Relaxed structures from a DFT study of these cases:
- an S vacancy with added 2 H near the interface of amorphous SiO2 on monolayer MoS2
- an S vacancy near the interface of amorphous SiO2 on monolayer MoS2

They can include metastable forms and reference structures, such as a clean host or a free molecule. Learned potentials proposed many of the starting structures, and made any amorphous part.

A periodic cell (H10Mo16O86S31Si41, charge +2), relaxed in r2SCAN+rVV10:
184
Lattice="12.6898 0 0 0 10.9897 0 0 0 22.2049" pbc="T T T"
S 2.38 2.784 1.349
S 0.777 0.04 1.41
S 3.981 0.049 1.418
S 10.306 0.014 1.448
S 11.903 2.748 1.403
S 5.549 2.755 1.415
S 0.821 5.534 1.4
S 3.946 5.533 1.411
S 10.32 5.515 1.443
S 11.896 8.263 1.446
S 7.139 0.023 1.456
S 8.727 2.758 1.45
S 7.138 5.512 1.456
S 2.396 8.265 1.45
S 5.552 8.27 1.462
S 8.728 8.271 1.457
Mo 0.829 1.881 2.936
Mo 3.93 1.897 2.942
Mo 2.382 4.574 2.938
Mo 10.327 1.848 3.003
Mo 7.129 1.856 3.01
Mo 5.521 4.587 2.98
Mo 8.736 4.589 3.003
Mo 11.935 4.59 2.962
Mo 0.804 7.348 2.997
Mo 3.956 7.343 3.014
Mo 7.148 7.346 3.01
Mo 10.319 7.345 3.006
Mo 2.378 10.129 2.972
Mo 5.547 10.117 3.008
Mo 8.724 10.092 3.016
Mo 11.903 10.102 3.001
H 2.392 2.783 3.922
S 0.816 0.084 4.522
S 3.924 0.098 4.519
S 5.49 2.776 4.536
S 11.969 2.779 4.508
S 0.827 5.471 4.524
S 3.927 5.465 4.532
S 7.127 5.495 4.547
S 10.343 5.496 4.545
S 7.135 0.03 4.573
S 10.315 0.016 4.556
S 8.736 2.765 4.564
S 2.373 8.295 4.552
S 5.551 8.262 4.553
S 8.733 8.252 4.572
S 11.909 8.263 4.56
H 5.151 9.052 6.491
H 4.365 10.43 6.593
O 11.222 1.41 7.046
O 4.793 9.724 7.134
H 10.845 0.606 7.42
O 11.008 3.981 7.673
H 10.257 8.292 7.716
O 9.713 9.102 7.735
H 12.062 6.899 7.846
O 0.678 2.758 7.94
O 11.13 6.664 7.91
Si 11.733 2.582 8.043
O 7.241 9.863 8.039
Si 5.76 10.171 8.539
O 5.298 0.685 8.739
Si 10.851 5.244 8.693
Si 8.478 9.046 8.772
O 3.116 2.118 8.895
O 8.017 7.547 9.117
Si 1.556 2.317 9.248
O 9.324 5.288 9.206
O 5.514 3.161 9.483
O 6.613 5.424 9.525
Si 4.565 1.881 9.589
O 11.398 2.198 9.595
O 0.927 0.882 9.744
O 5.325 9.152 9.659
O 11.983 5.049 9.822
Si 8.049 6.096 9.818
O 8.744 9.808 10.156
Si 5.546 4.532 10.349
O 4.061 5.153 10.309
O 1.317 3.413 10.429
O 11.192 10.716 10.402
Si 12.147 1.03 10.451
O 1.625 6.004 10.472
Si 0.571 4.814 10.781
O 3.584 7.651 10.792
Si 4.471 8.937 11.032
O 9.114 1.217 11.148
Si 3.097 6.163 11.112
Si 9.712 10.692 11.082
O 4.439 1.57 11.158
O 3.485 10.192 11.243
O 8.154 6.071 11.427
O 5.879 4.368 11.929
O 12.437 1.433 11.991
O 10.587 5.974 12.029
Si 3.749 0.512 12.174
O 9.162 3.655 12.184
O 5.534 8.814 12.239
O 6.989 2.139 12.432
Si 8.615 2.142 12.394
O 0.182 4.947 12.358
Si 9.174 5.275 12.395
O 0.771 10.051 12.535
O 9.763 10.087 12.584
O 2.358 1.143 12.672
O 3.082 5.907 12.714
O 12.572 7.581 12.786
Si 0.835 0.646 12.904
Si 11.902 6.12 12.96
Si 6.072 3.287 13.12
O 4.758 0.045 13.351
Si 0.72 8.755 13.504
Si 5.821 9.808 13.505
O 7.324 10.361 13.49
O 9.09 1.341 13.739
O 2.241 8.207 13.735
O 4.663 2.78 13.757
Si 8.873 10.71 13.809
O 8.88 5.575 13.942
Si 2.768 6.708 14.092
O 0.441 0.869 14.442
O 6.906 3.863 14.391
O 11.41 6.006 14.499
O 5.61 8.993 14.866
O 0.075 9.275 14.913
O 1.584 6.013 14.977
O 4.147 6.783 14.95
Si 9.9 6.034 15.107
O 9.343 10.085 15.2
Si 4.074 2.849 15.28
O 2.871 3.895 15.334
O 9.3 7.463 15.566
Si 0.263 10.738 15.601
O 3.529 1.406 15.755
Si 4.856 7.94 15.828
Si 6.801 3.624 15.994
Si 1.806 4.84 16.082
O 5.233 3.358 16.301
O 9.93 4.984 16.333
Si 9.228 8.901 16.289
O 11.723 0.227 16.493
O 7.657 2.315 16.46
O 0.527 3.932 16.538
O 1.596 10.735 16.509
O 3.721 8.746 16.657
O 7.382 4.874 16.858
O 5.942 7.385 16.913
Si 2.664 0.851 17.004
O 7.849 9.15 17.125
O 10.512 8.919 17.257
Si 8.869 4.884 17.549
O 2.394 5.498 17.456
O 9.613 1.058 17.725
O 1.917 2.062 17.771
Si 11.187 0.803 17.897
Si 8.388 2.08 17.901
Si 0.621 3.041 17.915
O 3.64 0.076 18.033
Si 6.673 8.399 17.973
Si 3.864 9.462 18.105
O 11.997 2.166 18.252
O 9.002 3.51 18.391
O 9.182 6.131 18.503
O 5.436 9.303 18.563
O 12.676 8.416 18.687
Si 11.177 9.044 18.714
H 6.729 0.869 18.818
O 7.339 1.581 19.029
Si 2.083 5.253 19.044
O 2.71 8.828 19.046
O 11.364 10.638 19.047
O 0.946 4.077 19.124
O 7.423 7.81 19.283
H 3.995 4.178 19.446
Si 1.324 8.175 19.593
Si 8.902 7.226 19.651
O 10.129 8.299 19.727
O 3.434 4.848 19.845
O 1.534 6.587 19.766
O 8.838 6.556 21.127
O 1.018 8.806 21.07
H 0.755 9.731 21.069
H 8.133 5.913 21.253

A periodic cell (H10Mo16O86S31Si41, charge -1, net moment 1 μB), relaxed in r2SCAN+rVV10:
184
Lattice="12.6898 0 0 0 10.9897 0 0 0 22.2049" pbc="T T T"
S 11.866 2.782 1.447
S 3.963 0.012 1.478
S 7.139 0.008 1.497
S 2.375 2.753 1.474
S 5.591 2.77 1.452
S 8.73 2.761 1.48
S 0.806 5.5 1.485
S 3.997 5.519 1.459
S 7.173 5.522 1.481
S 10.341 5.506 1.507
S 2.393 8.243 1.535
S 11.901 8.22 1.511
S 5.563 8.266 1.499
S 8.745 8.267 1.506
S 0.798 10.937 1.457
S 10.316 10.984 1.493
Mo 0.739 1.795 2.98
Mo 10.315 1.847 3.027
Mo 4.004 1.898 2.988
Mo 7.146 1.851 3.039
Mo 2.444 4.584 3.003
Mo 5.586 4.599 3.017
Mo 8.745 4.589 3.044
Mo 7.161 7.346 3.047
Mo 5.544 10.104 3.049
Mo 11.912 10.06 3.046
Mo 11.919 4.571 3.051
Mo 0.803 7.307 3.065
Mo 3.989 7.325 3.051
Mo 10.32 7.331 3.067
Mo 2.377 10.098 3.058
Mo 8.724 10.085 3.059
H 3.114 3.167 4.017
H 1.713 2.348 4.238
S 0.795 0.025 4.595
S 7.13 0.025 4.606
S 10.322 0.008 4.582
S 3.942 0.102 4.581
S 11.925 2.739 4.575
S 5.551 2.778 4.59
S 8.736 2.757 4.598
S 0.853 5.433 4.603
S 3.991 5.477 4.594
S 7.156 5.506 4.592
S 10.329 5.489 4.608
S 2.396 8.247 4.608
S 11.913 8.234 4.625
S 5.564 8.258 4.594
S 8.727 8.253 4.616
H 11.003 1.055 6.476
H 4.903 8.898 6.691
H 11.715 6.622 7.066
O 11.057 1.26 7.415
O 4.596 9.501 7.38
O 10.976 3.96 7.703
H 10.204 8.226 7.671
O 9.654 9.028 7.679
O 11.047 6.63 7.762
O 0.638 2.72 7.925
O 7.191 9.84 7.991
Si 11.693 2.562 8.088
Si 5.655 10.075 8.445
Si 10.849 5.273 8.645
O 5.292 0.642 8.697
Si 8.423 9.06 8.705
O 3.119 2.149 8.864
Si 1.564 2.337 9.211
O 7.977 7.569 9.167
O 9.362 5.34 9.273
Si 4.575 1.82 9.511
O 5.532 3.111 9.463
O 6.64 5.385 9.516
O 11.446 2.302 9.694
O 0.956 0.926 9.799
O 12.014 5.169 9.764
Si 8.045 6.117 9.826
O 5.536 9.314 9.869
O 8.778 9.831 10.083
Si 5.556 4.485 10.301
O 4.066 5.1 10.286
O 1.342 3.485 10.358
O 11.231 10.759 10.444
Si 12.168 1.083 10.481
O 1.671 6.073 10.464
Si 0.6 4.883 10.703
O 3.74 7.619 10.729
Si 9.718 10.697 11.025
O 9.125 1.227 11.131
O 4.416 1.525 11.099
Si 3.16 6.174 11.068
Si 4.558 8.936 11.072
O 3.474 10.112 11.327
O 8.125 6.065 11.448
O 5.887 4.342 11.892
O 12.464 1.469 12.034
O 10.578 5.972 12.017
Si 3.763 0.49 12.146
O 9.162 3.651 12.201
O 0.202 4.98 12.293
O 7.003 2.116 12.429
Si 8.628 2.129 12.379
Si 9.165 5.274 12.387
O 5.486 8.741 12.394
O 0.77 10.063 12.536
O 9.73 10.074 12.534
O 2.39 1.133 12.693
O 3.135 5.935 12.684
O 12.554 7.596 12.771
Si 0.862 0.657 12.909
Si 11.91 6.12 12.917
Si 6.085 3.277 13.081
O 4.797 0.086 13.335
Si 0.72 8.758 13.484
O 7.324 10.331 13.547
Si 5.803 9.821 13.566
O 9.1 1.321 13.726
O 4.684 2.769 13.73
O 2.237 8.206 13.719
Si 8.883 10.687 13.784
O 8.903 5.575 13.944
Si 2.806 6.721 14.061
O 6.912 3.885 14.347
O 0.476 0.864 14.455
O 11.446 5.974 14.467
O 4.181 6.821 14.926
O 0.082 9.264 14.903
O 1.643 6.002 14.96
O 5.549 9.108 14.982
Si 9.943 6.022 15.093
Si 4.095 2.835 15.245
O 9.394 10.068 15.17
O 2.839 3.817 15.252
O 9.371 7.459 15.558
Si 0.317 10.717 15.597
O 3.622 1.383 15.764
Si 4.849 7.954 15.867
Si 6.799 3.671 15.95
Si 1.852 4.807 16.044
O 5.225 3.432 16.252
O 9.964 4.971 16.319
Si 9.274 8.9 16.279
O 7.609 2.341 16.434
O 1.69 10.676 16.442
O 11.819 0.218 16.529
O 0.549 3.946 16.526
O 3.687 8.658 16.746
O 7.409 4.912 16.8
O 5.971 7.387 16.907
Si 2.716 0.812 16.977
O 7.884 9.128 17.101
O 10.548 8.944 17.25
O 2.517 5.408 17.403
Si 8.883 4.895 17.525
O 9.661 1.116 17.592
O 1.908 2.009 17.692
Si 8.396 2.066 17.837
Si 11.21 0.827 17.887
Si 0.657 3.03 17.891
O 3.672 0.052 18.029
Si 6.706 8.401 17.971
O 12.011 2.195 18.241
Si 3.88 9.437 18.16
O 8.967 3.509 18.35
O 9.205 6.139 18.471
O 5.459 9.278 18.569
O 0.011 8.504 18.679
Si 11.185 9.082 18.728
O 7.457 1.334 18.924
H 6.509 1.478 18.936
Si 2.155 5.236 18.99
O 1.035 4.046 19.093
O 2.741 8.85 19.141
O 11.296 10.683 19.051
O 7.451 7.8 19.273
O 1.521 6.582 19.595
Si 1.319 8.186 19.601
O 3.532 4.847 19.741
Si 8.924 7.21 19.656
O 10.149 8.287 19.699
H 3.565 4.901 20.7
O 0.906 8.764 21.041
O 8.895 6.523 21.103
H 8.091 6.133 21.462
H 1.527 8.691 21.779

A periodic cell (H10Mo16O86S31Si41, charge -1, net moment 1 μB), relaxed in r2SCAN+rVV10:
184
Lattice="12.6898 0 0 0 10.9897 0 0 0 22.2049" pbc="T T T"
S 5.654 2.765 1.425
S 11.889 2.772 1.438
S 8.772 2.749 1.467
S 2.417 2.751 1.462
S 0.837 5.491 1.506
S 3.989 5.473 1.497
S 7.186 5.504 1.483
S 10.354 5.511 1.492
S 5.582 8.225 1.504
S 11.941 8.223 1.524
S 8.771 8.25 1.508
S 0.837 10.961 1.472
S 3.998 10.954 1.457
S 7.178 10.969 1.486
S 10.358 10.966 1.494
S 2.422 8.23 1.552
Mo 7.191 1.831 3.021
Mo 10.346 1.834 3.023
Mo 0.767 1.865 2.968
Mo 4.088 1.861 2.955
Mo 2.402 4.525 3.049
Mo 5.615 4.557 3.025
Mo 8.77 4.58 3.036
Mo 11.915 4.571 3.038
Mo 5.58 10.074 3.041
Mo 0.83 7.303 3.083
Mo 4.009 7.295 3.067
Mo 7.184 7.325 3.051
Mo 10.348 7.326 3.068
Mo 2.423 10.099 3.065
Mo 8.76 10.069 3.055
Mo 11.956 10.069 3.055
H 3.215 2.834 4.093
H 1.634 2.944 4.066
S 7.167 0.006 4.595
S 10.356 -0.001 4.582
S 0.852 0.082 4.589
S 3.998 0.087 4.573
S 5.606 2.741 4.576
S 8.767 2.744 4.587
S 11.934 2.747 4.577
S 0.834 5.438 4.627
S 3.997 5.423 4.603
S 7.181 5.483 4.594
S 10.342 5.484 4.605
S 2.428 8.244 4.62
S 5.591 8.235 4.6
S 8.754 8.241 4.616
S 11.941 8.24 4.633
H 11.005 1.054 6.478
H 4.904 8.885 6.701
H 11.714 6.639 7.077
O 11.041 1.271 7.416
O 4.589 9.482 7.391
O 10.964 3.971 7.705
H 10.19 8.234 7.673
O 9.64 9.036 7.683
O 11.035 6.641 7.761
O 0.623 2.73 7.925
O 7.179 9.852 7.997
Si 11.679 2.571 8.089
Si 5.642 10.08 8.449
Si 10.837 5.284 8.645
O 5.269 0.648 8.684
Si 8.41 9.068 8.71
O 3.105 2.162 8.862
Si 1.55 2.348 9.211
O 7.96 7.577 9.169
O 9.351 5.351 9.273
Si 4.56 1.824 9.507
O 5.521 3.112 9.465
O 6.627 5.388 9.516
O 11.433 2.312 9.696
O 0.943 0.937 9.8
O 12.005 5.183 9.763
Si 8.031 6.125 9.826
O 5.528 9.336 9.882
O 8.769 9.835 10.089
Si 5.544 4.488 10.301
O 4.054 5.099 10.287
O 1.329 3.496 10.357
O 11.22 10.769 10.447
Si 12.156 1.093 10.483
O 1.663 6.085 10.464
Si 0.59 4.895 10.702
O 3.744 7.619 10.724
Si 9.708 10.704 11.03
O 9.113 1.233 11.134
O 4.399 1.521 11.093
Si 3.153 6.18 11.068
Si 4.549 8.941 11.079
O 3.456 10.108 11.339
O 8.112 6.072 11.449
O 5.877 4.347 11.892
O 12.453 1.48 12.036
O 10.565 5.977 12.017
Si 3.749 0.492 12.147
O 9.148 3.658 12.204
O 0.192 4.991 12.292
O 6.989 2.121 12.431
Si 8.615 2.135 12.382
Si 9.152 5.281 12.388
O 5.475 8.745 12.403
O 0.754 10.072 12.538
O 9.721 10.082 12.539
O 2.378 1.137 12.696
O 3.126 5.945 12.684
O 12.538 7.606 12.771
Si 0.848 0.666 12.911
Si 11.896 6.128 12.916
Si 6.074 3.283 13.082
O 4.788 0.094 13.334
Si 0.705 8.766 13.485
Si 5.792 9.829 13.571
O 7.314 10.335 13.554
O 9.087 1.329 13.73
O 4.672 2.778 13.729
O 2.222 8.213 13.718
Si 8.873 10.694 13.79
O 8.889 5.585 13.945
Si 2.794 6.73 14.061
O 6.901 3.891 14.348
O 0.46 0.872 14.458
O 11.434 5.981 14.467
O 4.168 6.831 14.927
O 0.069 9.271 14.905
O 1.631 6.009 14.96
O 5.532 9.121 14.989
Si 9.931 6.03 15.093
Si 4.082 2.843 15.244
O 9.387 10.076 15.175
O 2.824 3.822 15.25
O 9.363 7.467 15.56
Si 0.306 10.723 15.599
O 3.612 1.391 15.765
Si 4.835 7.963 15.871
Si 6.785 3.68 15.951
Si 1.84 4.814 16.044
O 5.21 3.443 16.251
O 9.952 4.978 16.319
Si 9.265 8.907 16.283
O 7.593 2.35 16.438
O 1.682 10.681 16.438
O 11.811 0.223 16.537
O 0.536 3.955 16.527
O 7.397 4.922 16.8
O 3.672 8.662 16.753
O 5.959 7.396 16.908
Si 2.705 0.819 16.976
O 7.874 9.135 17.103
O 10.538 8.949 17.256
O 2.508 5.414 17.402
Si 8.87 4.904 17.524
O 9.65 1.128 17.589
O 1.894 2.015 17.69
Si 8.384 2.075 17.839
Si 11.197 0.836 17.89
Si 0.646 3.038 17.891
O 3.66 0.06 18.03
Si 6.694 8.409 17.973
O 12 2.204 18.243
Si 3.868 9.445 18.164
O 8.954 3.519 18.351
O 9.194 6.151 18.468
O 5.448 9.288 18.571
O 12.688 8.518 18.696
Si 11.171 9.092 18.736
O 7.45 1.341 18.928
H 6.503 1.489 18.948
Si 2.145 5.243 18.989
O 1.026 4.053 19.093
O 2.73 8.861 19.148
O 11.277 10.694 19.056
O 7.437 7.806 19.275
O 1.511 6.59 19.592
Si 1.311 8.193 19.61
O 3.523 4.854 19.74
Si 8.911 7.217 19.657
O 10.134 8.296 19.705
H 3.552 4.897 20.701
O 8.882 6.523 21.1
O 0.908 8.762 21.057
H 8.079 6.13 21.458
H 1.538 8.693 21.788

A periodic cell (H10Mo16O86S31Si41, charge -1, net moment 1 μB), relaxed in r2SCAN+rVV10:
184
Lattice="12.6898 0 0 0 10.9897 0 0 0 22.2049" pbc="T T T"
S 5.63 2.759 1.434
S 3.995 10.922 1.443
S 2.415 2.737 1.469
S 8.769 2.747 1.478
S 11.906 2.764 1.46
S 0.791 5.519 1.467
S 3.982 5.472 1.47
S 7.162 5.487 1.494
S 10.33 5.512 1.491
S 2.412 8.227 1.532
S 5.581 8.211 1.492
S 11.918 8.245 1.516
S 8.756 8.252 1.506
S 0.829 10.984 1.485
S 7.176 10.972 1.485
S 10.352 10.98 1.501
Mo 4.066 1.783 2.966
Mo 7.178 1.83 3.025
Mo 10.346 1.839 3.037
Mo 0.803 1.873 2.995
Mo 5.572 4.547 3.033
Mo 2.34 4.57 2.998
Mo 8.754 4.574 3.043
Mo 11.908 4.596 3.031
Mo 3.996 7.287 3.048
Mo 7.171 7.316 3.049
Mo 5.578 10.054 3.033
Mo 0.811 7.317 3.064
Mo 10.331 7.332 3.064
Mo 2.425 10.082 3.054
Mo 8.752 10.07 3.057
Mo 11.948 10.08 3.058
H 1.697 3.164 4.017
H 3.095 2.339 4.226
S 4.006 0.022 4.578
S 7.157 0.002 4.593
S 10.349 0.002 4.59
S 0.861 0.073 4.595
S 5.57 2.721 4.573
S 8.755 2.742 4.596
S 11.948 2.764 4.584
S 3.943 5.41 4.58
S 0.81 5.47 4.612
S 7.154 5.474 4.594
S 10.329 5.491 4.603
S 2.417 8.234 4.606
S 5.576 8.217 4.592
S 8.74 8.238 4.615
S 11.928 8.246 4.626
H 11.011 1.061 6.475
H 4.919 8.871 6.708
H 11.706 6.631 7.062
O 11.051 1.271 7.414
O 4.602 9.473 7.393
O 10.97 3.97 7.705
H 10.2 8.233 7.675
O 9.649 9.034 7.685
O 11.039 6.639 7.759
O 0.631 2.731 7.926
O 7.19 9.853 8.001
Si 11.687 2.572 8.089
Si 5.651 10.078 8.451
Si 10.843 5.284 8.646
O 5.273 0.646 8.68
Si 8.419 9.066 8.712
O 3.112 2.163 8.862
Si 1.558 2.349 9.212
O 7.965 7.575 9.168
O 9.358 5.35 9.275
Si 4.566 1.821 9.506
O 5.53 3.109 9.467
O 6.634 5.386 9.517
O 11.44 2.311 9.695
O 0.951 0.938 9.801
O 12.011 5.184 9.763
Si 8.037 6.123 9.827
O 5.537 9.339 9.886
O 8.779 9.829 10.092
Si 5.551 4.485 10.302
O 4.06 5.095 10.287
O 1.336 3.497 10.357
O 11.228 10.769 10.448
Si 12.163 1.093 10.484
O 1.671 6.085 10.464
Si 0.596 4.896 10.702
O 3.756 7.615 10.722
Si 9.716 10.703 11.032
O 9.118 1.231 11.135
O 4.405 1.516 11.092
Si 3.161 6.178 11.067
Si 4.558 8.939 11.08
O 3.462 10.103 11.341
O 8.117 6.071 11.45
O 5.883 4.346 11.893
O 12.46 1.48 12.036
O 10.57 5.976 12.017
Si 3.756 0.488 12.148
O 9.153 3.657 12.203
O 0.198 4.993 12.292
O 6.995 2.119 12.432
Si 8.62 2.134 12.382
Si 9.157 5.28 12.389
O 5.482 8.743 12.404
O 0.759 10.071 12.538
O 9.73 10.082 12.542
O 2.385 1.135 12.697
O 3.133 5.944 12.684
O 12.542 7.606 12.771
Si 0.855 0.665 12.912
Si 11.902 6.128 12.916
Si 6.079 3.282 13.084
O 4.795 0.092 13.334
Si 0.71 8.765 13.485
Si 5.8 9.827 13.571
O 7.322 10.334 13.553
O 9.093 1.329 13.73
O 4.678 2.777 13.731
O 2.227 8.211 13.717
Si 8.879 10.694 13.791
O 8.896 5.583 13.945
Si 2.8 6.728 14.06
O 6.907 3.889 14.349
O 0.467 0.871 14.458
O 11.439 5.981 14.467
O 4.174 6.831 14.927
O 0.076 9.27 14.906
O 1.637 6.007 14.959
O 5.54 9.119 14.989
Si 9.937 6.03 15.093
Si 4.089 2.842 15.247
O 9.391 10.077 15.177
O 2.833 3.824 15.256
O 9.367 7.467 15.558
Si 0.311 10.723 15.6
O 3.617 1.39 15.766
Si 4.841 7.962 15.87
Si 6.793 3.678 15.952
Si 1.845 4.815 16.045
O 5.219 3.44 16.253
O 9.958 4.979 16.32
Si 9.268 8.906 16.283
O 7.603 2.349 16.438
O 1.686 10.683 16.442
O 11.815 0.221 16.536
O 0.543 3.953 16.528
O 7.403 4.92 16.8
O 3.678 8.664 16.75
O 5.963 7.393 16.909
Si 2.711 0.82 16.978
O 7.877 9.134 17.102
O 10.54 8.947 17.258
O 2.508 5.42 17.404
Si 8.877 4.904 17.525
O 9.656 1.126 17.594
O 1.903 2.017 17.693
Si 8.391 2.075 17.841
Si 11.204 0.834 17.892
Si 0.652 3.037 17.893
O 3.665 0.059 18.032
Si 6.698 8.408 17.973
O 12.007 2.201 18.244
Si 3.872 9.444 18.163
O 8.962 3.519 18.352
O 9.199 6.15 18.47
O 5.452 9.286 18.571
O 0.002 8.512 18.689
Si 11.175 9.089 18.735
O 7.455 1.342 18.929
H 6.508 1.493 18.949
Si 2.149 5.245 18.991
O 1.031 4.054 19.094
O 2.734 8.858 19.145
O 11.286 10.69 19.057
O 7.442 7.806 19.274
O 1.514 6.59 19.6
Si 1.313 8.194 19.608
O 3.529 4.858 19.739
Si 8.915 7.216 19.658
O 10.139 8.294 19.707
H 3.565 4.911 20.699
O 0.905 8.773 21.049
O 8.88 6.522 21.101
H 8.073 6.131 21.454
H 1.531 8.703 21.784

A periodic cell (H10Mo16O86S31Si41, charge -2), relaxed in r2SCAN+rVV10:
184
Lattice="12.6898 0 0 0 10.9897 0 0 0 22.2049" pbc="T T T"
S 0.879 0.093 1.431
S 4.046 0.099 1.423
S 2.46 2.888 1.423
S 5.688 2.913 1.412
S 11.937 2.924 1.425
S 7.221 0.133 1.466
S 10.403 0.129 1.474
S 8.814 2.902 1.456
S 0.866 5.631 1.478
S 4.054 5.617 1.463
S 7.237 5.651 1.472
S 10.405 5.652 1.492
S 2.462 8.359 1.507
S 5.633 8.369 1.478
S 8.818 8.391 1.485
S 11.979 8.362 1.502
Mo 0.827 1.969 2.933
Mo 4.105 1.979 2.922
Mo 7.229 1.98 3.003
Mo 10.393 1.984 3.005
Mo 2.462 4.686 3.002
Mo 5.658 4.714 3.004
Mo 8.813 4.731 3.031
Mo 11.974 4.718 3.03
Mo 4.054 7.435 3.028
Mo 7.232 7.473 3.034
Mo 2.467 10.222 3.022
Mo 5.619 10.217 3.014
Mo 8.803 10.215 3.03
Mo 12.005 10.206 3.027
Mo 0.872 7.439 3.051
Mo 10.394 7.476 3.054
H 1.723 3.072 3.996
H 3.221 3.121 3.981
S 5.622 2.877 4.547
S 10.406 0.145 4.55
S 0.917 0.21 4.566
S 4.019 0.223 4.552
S 7.204 0.152 4.568
S 8.809 2.889 4.574
S 12.003 2.869 4.556
S 0.907 5.577 4.601
S 4.035 5.577 4.578
S 7.219 5.633 4.581
S 10.403 5.633 4.593
S 2.472 8.377 4.581
S 5.626 8.381 4.572
S 8.8 8.394 4.597
S 11.993 8.387 4.612
H 10.956 0.963 6.48
H 4.917 9.008 6.582
H 10.989 6.36 6.738
O 11.042 1.191 7.418
O 4.619 9.364 7.433
O 10.913 3.891 7.715
O 10.975 6.54 7.696
H 10.238 8.209 7.723
O 9.689 9.01 7.768
O 0.603 2.678 7.92
O 7.207 9.823 8.044
Si 11.659 2.504 8.072
Si 5.655 10.027 8.455
Si 10.788 5.221 8.627
O 5.269 0.598 8.687
Si 8.426 9.016 8.748
O 3.095 2.124 8.876
Si 1.535 2.312 9.2
O 7.964 7.517 9.175
O 9.316 5.253 9.315
Si 4.55 1.767 9.508
O 5.513 3.057 9.495
O 6.587 5.352 9.538
O 11.423 2.26 9.692
O 11.969 5.183 9.742
O 0.943 0.902 9.813
Si 8.007 6.065 9.834
O 5.523 9.308 9.904
O 8.764 9.753 10.155
O 1.299 3.475 10.334
Si 5.518 4.435 10.322
O 4.019 5.024 10.319
Si 12.15 1.053 10.484
O 1.642 6.06 10.467
O 11.219 10.723 10.466
Si 0.556 4.874 10.671
O 3.759 7.552 10.735
O 4.386 1.447 11.095
Si 3.13 6.129 11.078
Si 4.548 8.884 11.087
Si 9.712 10.651 11.058
O 9.106 1.179 11.155
O 3.438 10.033 11.369
O 8.076 6.027 11.461
O 5.858 4.299 11.915
O 12.448 1.441 12.04
O 10.532 5.949 12.016
Si 3.739 0.427 12.156
O 9.131 3.615 12.211
O 0.159 4.958 12.267
O 6.976 2.071 12.437
Si 8.602 2.091 12.391
Si 9.125 5.24 12.389
O 5.475 8.688 12.413
O 0.737 10.029 12.548
O 9.746 10.051 12.579
O 2.373 1.081 12.712
O 3.089 5.905 12.698
O 12.517 7.569 12.774
Si 0.838 0.623 12.917
Si 11.872 6.091 12.903
Si 6.06 3.229 13.099
O 4.784 0.037 13.344
Si 0.681 8.726 13.496
O 7.317 10.292 13.546
Si 5.798 9.776 13.572
O 9.072 1.296 13.748
O 4.658 2.723 13.747
O 2.195 8.17 13.744
Si 8.87 10.661 13.809
O 8.868 5.543 13.947
Si 2.774 6.688 14.078
O 6.895 3.821 14.368
O 0.447 0.832 14.463
O 11.417 5.937 14.456
O 4.161 6.794 14.927
O 0.038 9.236 14.912
O 1.626 5.966 14.993
O 5.56 9.064 14.993
Si 9.917 5.992 15.086
O 9.36 10.048 15.205
Si 4.072 2.789 15.265
O 2.83 3.789 15.282
O 9.354 7.435 15.546
Si 0.274 10.689 15.608
O 3.577 1.341 15.773
Si 4.838 7.919 15.872
Si 6.785 3.609 15.973
Si 1.837 4.773 16.079
O 5.212 3.365 16.268
O 9.942 4.943 16.312
Si 9.259 8.861 16.296
O 11.769 0.198 16.529
O 7.614 2.293 16.46
O 0.53 3.91 16.545
O 1.642 10.642 16.46
O 3.677 8.636 16.739
O 7.39 4.863 16.807
O 5.946 7.341 16.923
Si 2.677 0.774 16.994
O 7.869 9.08 17.125
O 10.538 8.9 17.259
O 2.495 5.369 17.441
Si 8.868 4.876 17.525
O 9.617 1.071 17.64
O 1.874 1.971 17.711
Si 11.175 0.789 17.904
Si 8.381 2.066 17.887
Si 0.626 2.995 17.914
O 3.637 0.011 18.038
Si 6.686 8.348 17.99
O 11.976 2.16 18.247
Si 3.858 9.4 18.164
O 8.989 3.501 18.36
O 9.179 6.153 18.428
O 5.451 9.267 18.557
O 12.681 8.455 18.694
Si 11.168 9.036 18.745
H 6.755 0.836 18.887
O 7.383 1.546 19.036
Si 2.128 5.193 19.033
O 1 4.008 19.115
O 2.73 8.785 19.13
O 11.284 10.638 19.056
O 7.418 7.767 19.303
O 1.488 6.542 19.622
Si 1.303 8.146 19.626
Si 8.896 7.163 19.67
O 10.111 8.257 19.704
O 3.501 4.8 19.778
H 3.542 4.804 20.74
O 8.888 6.375 21.048
O 0.906 8.766 21.042
H 8.125 6.224 21.622
H 1.505 8.702 21.805
